## TiO$_2$(001) (anatase, hydroxylated, terminal OH at 4.7 nm⁻²), surface Ti atom (bonded to 6 O; 1.5 Å below the adsorbate-free surface's top heavy atom) beside reacted NF3 (split into NO (with O from the slab, with no bond to the surface) and 3 × F (on Ti)), coverage = 0.78/nm2
r²SCAN+rVV10 results
remark: the real surface's full reconstruction is left out; other products may be lower
distance from Ti to its nearest bonded O neighbour: 1.81 Å
length of the longest titanium–oxygen bond: 2.09 Å